Compound  Space group  System  Functional  Volume [A^3/atom]
orthorhombic V₄Co  Fmmm  at 12 GPa  r²SCAN  12
hexagonal CrW₃C₂N₂  P6̄m2  -  GGA-PBEsol  10